Simulation summary

When orthorhombic Zn₂CdO₃ in No. 36 is calculated with HSE06@PBE, the calculated smallest direct gap is 1.871 eV.
When a (11-20)-oriented surface of trigonal Rb₂YScS₄ in No. 164 (9.8 Å film) is calculated with hybrid DFT (HSE06), the calculated smallest direct gap is 2.920 eV.
We ran hybrid DFT (HSE06) on a (0 1 0)-oriented surface of monoclinic ordered CdS₀.₄Se₀.₂Te₀.₄ in No. 8 (8.7 Å film) and found that its calculated smallest direct gap is 2.274 eV.
We ran hybrid DFT (HSE06) on SrLaCuTe3 in P21/m and found that its calculated smallest direct gap is 1.153 eV.
We ran DFT (r2SCAN) on a (0 1 0)-oriented surface of orthorhombic ordered Cd₀.₇₅Hg₀.₂₅Se in No. 26 (14.9 Å film) and found that its calculated smallest direct gap is 1.115 eV.
When tetragonal BaSr₃Sb₂O in No. 107 is calculated with BLYP+D3, the calculated smallest direct gap is 1.046 eV.
When a two-dimensional (2D) nanosheet of rhombohedral ScBr₃ in No. 148 (2 layers) is calculated with HSE12, the calculated smallest direct gap is 4.859 eV. Experimentally, bulk ScBr3 (R-3) has an optical gap of 3.5 eV (p to d band edge, approximate, optical absorption).
When a (10-10)-oriented surface of trigonal CaSn₂Te₃ in No. 164 (7.7 Å film) is calculated with hybrid DFT (HSE06), the calculated smallest direct gap is 0.929 eV.
When a (0 1 0)-oriented surface of orthorhombic ordered In₀.₆Al₀.₄P₀.₈As₀.₂ in No. 44 (8.1 Å film) is calculated with hybrid DFT (HSE06), the calculated smallest direct gap is 2.078 eV.
When LiO2Cl in P42/ncm is calculated with HSE06+D3, the calculated smallest direct gap is 4.531 eV.
We ran r2SCAN+D3(BJ) on a sheet of GaSBr in Pmn21 (2 layers) and found that its calculated smallest direct gap is 2.770 eV.
When trigonal Na₂ThP₂ in No. 164 is calculated with hybrid DFT (HSE06), the calculated smallest direct gap is 2.255 eV.
When a (11-20)-oriented surface of trigonal ordered Cd₀.₇₅Hg₀.₂₅Te in No. 156 (11.5 Å film) is calculated with TM, the calculated smallest direct gap is 1.323 eV. When Cd0.75Hg0.25Te (alloy, F-43m) is measured, the optical gap is 1.15 eV (film, electrodeposited as x = 0.72, annealed at 300 C with Hg loss, optical absorption).
When the (100) surface of ScCuOS in P4/nmm (3.6 Å film) is calculated with hybrid DFT (HSE06), the calculated smallest direct gap is 2.481 eV.
We ran HSE03 on a (0 1 0)-oriented surface of monoclinic In₃AsS₃ in No. 8 (6.1 Å film) and found that its calculated smallest direct gap is 1.898 eV.
When a (11-20)-oriented surface of rhombohedral LiAuH₂ in No. 166 (11.0 Å film) is calculated with sX-LDA, the calculated smallest direct gap is 2.260 eV.
When a (0 1 0)-oriented surface of orthorhombic La₂WN₄ in No. 70 (5.3 Å film) is calculated with HISS, the calculated smallest direct gap is 2.768 eV.
When a (0 1 0)-oriented surface of monoclinic Hg₂ZnSeTe₂ in No. 8 (4.4 Å film) is calculated with hybrid DFT (HSE06), the calculated smallest direct gap is 2.305 eV.
We ran HSE12s on a (1 0 0)-oriented surface of orthorhombic Pb₄SnSe₂Te₃ in No. 44 (8.9 Å film) and found that its calculated smallest direct gap is 1.253 eV.
When monoclinic ordered In₀.₅Ga₀.₅Se₀.₇₅Te₀.₂₅ in No. 6 is calculated with HISS, the calculated smallest direct gap is 1.362 eV and the hole mass (harmonic mean over directions) is 0.274 m_e.
When tetragonal Rb₂N₃I in No. 127 is calculated with HISS, the calculated smallest direct gap is 5.659 eV.
When LaYO2Te in I4mm is calculated with hybrid DFT (HSE06), the calculated smallest direct gap is 3.084 eV.
When a (11-20)-oriented surface of trigonal BaVAsO₆ in No. 149 (10.0 Å film) is calculated with HISS, the calculated smallest direct gap is 4.644 eV.
When the (100) surface of Pb4SnS5 in I4/m (4.6 Å film) is calculated with DFT (r2SCAN), the calculated smallest direct gap is 0.433 eV.